## O vacancy with added H and OH near the interface of SiO2 on Si(001) (model 2), located in Si, interface 1 at a distance of 0.8 Å
TASK results
remark: one site in one model; one charge is only metastable; a lower structure may be missing; the same calculation in HSE06 missed its lab check
trap energy E$_{T}$ − E$_{V}$ for the +2/0 transition, referenced to the Si valence band: -0.80 eV
trap energy E$_{T}$ − E$_{V}$ for the +1/0 transition, referenced to the Si valence band: -1.63 eV

## an O vacancy with added H near the interface of Si4O5N2 on Si(001), 1.5 Å into the amorphous Si4O5N2 from interface 1
r2SCAN meta-GGA results
remark: one site in one model; the passivant doesn't stay bonded at the defect; the same calculation in HSE06 missed its lab check
trap energy E$_{T}$ − E$_{V}$ for the +1/-1 transition, referenced to the Si valence band: 0.46 eV

## interstitial O near the interfaces of the HfO$_{2}$/SiO$_{2}$ stack on Si(110), 4.0 Å into the amorphous HfO2 from interface 3, the second interface of SiO2 with HfO2, bonded to 2 Hf + 1 O at charge 0, bonded to 3 Hf at charge -2
HISS results
remark: one site in one model; one charge is only metastable; the defect moves or rebonds away from this site; its depth differs with its charge; the same calculation in HSE06 missed its lab check
trap energy E$_{T}$ − E$_{V}$ for the 0/-2 transition, referenced to the Si valence band: -1.34 eV